{"compound": "homogeneous gas-phase protolytic reaction between AlFI2 and HI producing AlI3 and HF", "method": "transition-state theory with Eckart tunneling on ωB97M-V//ωB97X-D3(BJ)", "remark": "this method missed its lab check on rates", "log10 of the bimolecular rate constant in cm³/(molecule·s) at 100 °C (high-pressure limit)": -15.5, "log10 of the bimolecular rate constant in cm³/(molecule·s) at 200 °C (high-pressure limit)": -14.9, "log10 of the bimolecular rate constant in cm³/(molecule·s) at 300 °C (high-pressure limit)": -14.6, "log10 of the bimolecular rate constant in cm³/(molecule·s) at 400 °C (high-pressure limit)": -14.4}